Calculated properties

formula & system & theory & remark & total energy relative to the wurtzite structure [meV per formula unit] \\
\hline
hexagonal Al₀.₇₅Sc₀.₂₅N (layered, basal planes fixed flat) with site occupancies of 4.17% Mg (cation) and 4.17% O (anion) & fully relaxed Al₃₄Sc₁₂Mg₂N₄₆O₂ supercell, one special quasi-random structure & PBEsol & not checked against measurements & 72.9 \\
calcium and tantalum co-doped GaN, rocksalt phase, at 33.3% and 16.7% of the cation sites, respectively & fully relaxed Ga₂₄Ca₁₆Ta₈N₄₈ supercell, one special quasi-random structure & r2SCAN+rVV10 & this method missed its lab check & 93.7 \\
zb-AlN:Sc with Sc on 12.5% of cation sites & fully relaxed Al₄₂Sc₆N₄₈ supercell, one special quasi-random structure & HSE06 on r2SCAN+rVV10 geometries & not checked against measurements & 71.5 \\
zinc-blende Al₀.₆₇Sc₀.₃₃N doped with 6.25% Zn on the cation sublattice and compensated by 2.08% vacancies on the N sublattice & fully relaxed Al₂₉Sc₁₆Zn₃N₄₇ supercell, one special quasi-random structure & r2SCAN+rVV10 & not checked against measurements & 112.7 \\
B3-type Al₀.₆₇Sc₀.₃₃N:Ge with cation-site occupancies of 6.25% Ge and 2.08% compensating vacancies & fully relaxed Al₂₈Sc₁₆Ge₃N₄₈ supercell, one special quasi-random structure & LDA & not checked against measurements & 101.8 \\
zinc blende AlN with Zr on 18.8% of the cation sites and compensating vacancies on 6.25% of the cation sites & stress-free, one quasi-random Al36Zr9N48 cell & r2SCAN+rVV10 & not checked against measurements & 107.4 \\
layered hexagonal GaN alloyed with Gd (16.7% of the cation sublattice), flat layers imposed & fully relaxed Ga₄₀Gd₈N₄₈ supercell, one special quasi-random structure & r2SCAN+rVV10 & not checked against measurements & 375.8 \\
calcium and titanium co-doped AlN, rocksalt phase, at 8.33% and 8.33% of the cation sites, respectively & fully relaxed Al₄₀Ca₄Ti₄N₄₈ supercell, one special quasi-random structure & r2SCAN & the same calculation in r2SCAN+rVV10 missed its lab check & 298.1 \\
zinc blende GaN with Zn on 12.5% of the cation sites and Si on 12.5% of the cation sites & stress-free, one quasi-random Ga36Zn6Si6N48 cell & LDA & not checked against measurements & -30.3 \\
zinc blende GaN with Zn on 6.25% of the cation sites and Mo on 2.08% of the cation sites & stress-free, one quasi-random Ga44Zn3MoN48 cell & r2SCAN+rVV10 & not checked against measurements & 2.7 \\
rock salt GaN with Dy on 16.7% of the cation sites & stress-free, one quasi-random Ga40Dy8N48 cell & PBEsol & the same calculation in r2SCAN+rVV10 missed its lab check & 593.3 \\
zb-AlN:Nd with Nd on 33.3% of cation sites & fully relaxed Al₃₂Nd₁₆N₄₈ supercell, one special quasi-random structure & HSE06 on r2SCAN+rVV10 geometries & not checked against measurements & 69.9 \\
layered hexagonal Al₀.₆₇Sc₀.₃₃N alloyed with La (12.5% of the cation sublattice), flat layers imposed & fully relaxed Al₂₆Sc₁₆La₆N₄₈ supercell, one special quasi-random structure & LDA & not checked against measurements & 88.2 \\
zinc-blende-type AlN alloyed with Zn and V at cation fractions of 4.17% and 2.08%, respectively & fully relaxed Al₄₅Zn₂VN₄₈ supercell, one special quasi-random structure & PBEsol & not checked against measurements & 49.8 \\
Lu-doped rocksalt AlN with 33.3% of the cation sites substituted & fully relaxed Al₃₂Lu₁₆N₄₈ supercell, one special quasi-random structure & PBEsol & the same calculation in r2SCAN+rVV10 missed its lab check & 177.8 \\
zb-ZnO:Ca with Ca on 4.17% of cation sites & fully relaxed Zn₄₆Ca₂O₄₈ supercell, one special quasi-random structure & LDA & not checked against measurements & 15.4 \\
zinc-blende AlN co-doped with 4.17% Mg on the cation sublattice and 4.17% O on the anion sublattice & fully relaxed Al₄₆Mg₂N₄₆O₂ supercell, one special quasi-random structure & PBEsol & not checked against measurements & 46.8 \\
(Zn, Ta) co-doped layered hexagonal GaN with 16.7% Zn and 8.33% Ta on the cation sites, layers held flat & fully relaxed Ga₃₆Zn₈Ta₄N₄₈ supercell, one special quasi-random structure & LDA & not checked against measurements & 363.9 \\
rs-AlN doped with 8.33 cation% Zn and 8.33 anion% O & fully relaxed Al₄₄Zn₄N₄₄O₄ supercell, one special quasi-random structure & PBEsol & the same calculation in r2SCAN+rVV10 missed its lab check & 243.2 \\
rock salt ZnO with Mg on 50% of the cation sites & stress-free, one quasi-random Zn24Mg24O48 cell & r2SCAN+rVV10 & this method missed its lab check & -54.2 \\
hexagonal AlN (layered, basal planes fixed flat) with site occupancies of 8.33% Ca (cation) and 8.33% O (anion) & fully relaxed Al₄₄Ca₄N₄₄O₄ supercell, one special quasi-random structure & LDA & not checked against measurements & 165.8 \\
hexagonal Al₀.₆₇Sc₀.₃₃N (layered, basal planes fixed flat) with site occupancies of 4.17% Mg (cation) and 4.17% O (anion) & fully relaxed Al₃₀Sc₁₆Mg₂N₄₆O₂ supercell, one special quasi-random structure & PBEsol & not checked against measurements & 32.4 \\
zb-AlN:La with La on 16.7% of cation sites & fully relaxed Al₄₀La₈N₄₈ supercell, one special quasi-random structure & r2SCAN+rVV10 & not checked against measurements & -3.6 \\
layered hexagonal polymorph of AlN (kept unbuckled) with yttrium on 8.33% of all metal sites and every other basal plane left dopant-free & fully relaxed Al₄₄Y₄N₄₈ supercell & PBEsol & not checked against measurements & 210.0 \\
(Mg, Si) co-doped layered hexagonal AlN with 4.17% Mg and 4.17% Si on the cation sites, layers held flat & fully relaxed Al₄₄Mg₂Si₂N₄₈ supercell, one special quasi-random structure & PBEsol & not checked against measurements & 190.1 \\
rs-Ga₀.₇₅Sc₀.₂₅N doped with 12.5% O (anion-site basis) and containing 4.17% compensating cation vacancies (cation-site basis) & fully relaxed Ga₃₄Sc₁₂N₄₂O₆ supercell, one special quasi-random structure & r2SCAN+rVV10 & this method missed its lab check & 382.3 \\
zinc-blende GaN doped with 18.8% Be on the cation sublattice and compensated by 6.25% vacancies on the N sublattice & fully relaxed Ga₃₉Be₉N₄₅ supercell, one special quasi-random structure & r2SCAN+rVV10 & not checked against measurements & 45.7 \\
hexagonal GaN (layered, basal planes fixed flat) with site occupancies of 4.17% Be (cation) and 4.17% O (anion) & fully relaxed Ga₄₆Be₂N₄₆O₂ supercell, one special quasi-random structure & r2SCAN+rVV10 & not checked against measurements & 465.4 \\
layered hexagonal Ga₀.₇₅Sc₀.₂₅N alloyed with In (8.33% of the cation sublattice), flat layers imposed & fully relaxed Ga₃₂Sc₁₂In₄N₄₈ supercell, one special quasi-random structure & LDA & not checked against measurements & 245.7 \\
Al₀.₇₅Sc₀.₂₅N with 18.8% cation-site Zr doping compensated by 6.25% cation-site vacancies in the layered-hexagonal (h-BN-type) phase, layers held planar & fully relaxed Al₂₄Sc₁₂Zr₉N₄₈ supercell, one special quasi-random structure & HSE06 on r2SCAN+rVV10 geometries & not checked against measurements & 34.7 \\
zinc-blende-type AlN alloyed with Mg and Si at cation fractions of 8.33% and 8.33%, respectively & fully relaxed Al₄₀Mg₄Si₄N₄₈ supercell, one special quasi-random structure & r2SCAN & not checked against measurements & 23.7 \\
ZnO with 2.08% cation-site Ti doping compensated by 2.08% cation-site vacancies in the layered-hexagonal (h-BN-type) phase, layers held planar & fully relaxed Zn₄₆TiO₄₈ supercell, one special quasi-random structure & HSE06 on r2SCAN+rVV10 geometries & not checked against measurements & 111.1 \\